DFT results

At the DD-PBE0 on HSE06 geometries level, a complex of Li substituting for Mg and Li substituting for Mg in periclase (magnesium oxide) (q = 0, S = 1, near-D2h (mmm) point group) (remark: HSE06, which gave the structure, may spread the hole too far) shows a summed spin population Σρ(Li) of 0.00 electrons, a summed spin population Σρ(Mg) of -0.03 electrons and a summed spin population Σρ(O) of 2.02 electrons.